Simulation summary

Task: estimate the r²SCAN result for the C4 O2 Ti9(11-23) surface in P-3c1, No. 165.
Answer: electron work function 3.96 eV

Task: estimate the r²SCAN result for Cd3 Sn1 in Pmmn, No. 59.
Answer: magnetic moment 0.00 μ_B/atom

Task: estimate the HSE result for Br1 P1 S2 Zn4 in Pmn21, No. 31.
Answer: calculated direct band gap 2.85 eV and calculated Eg^SOC 2.84 eV

Task: estimate the r²SCAN result for Bi1 Ce11 O24 in P-3m1, No. 164.
Answer: ρ_calc 7.34 g cm⁻³, E_hull (compound itself excluded from the hull) 27 meV per atom and atomization energy per atom 6.64 eV atom⁻¹

Task: estimate the r²SCAN result for Na3BO4 in P21/c.
Answer: hole self-trapping energy 1.58 eV and single-particle level of the hole polaron measured from the VBM 3.26 eV

Task: estimate the r2SCAN+rVV10 result for Sn4TeSe7 in R3m.
Answer: magnetic moment 0.00 μ_B/atom

Q: What does MS2 give for Mg5 O28 Si8 Sr7 in Cm, No. 8?
A: The magnetic moment is 0.00 μ_B/atom.

Q: What does r²SCAN give for a hydrogen interstitial (H(i)) in Pt45 Sc12 Y1 Zr6 in R3m, No. 160?
A: The binding energy of an extra hydrogen atom to the host lattice is 1.11 eV, the relaxation volume of one H interstitial is 1.4 Å³ and the change in total cell magnetisation on addition of one hydrogen atom is -0.97 μ_B.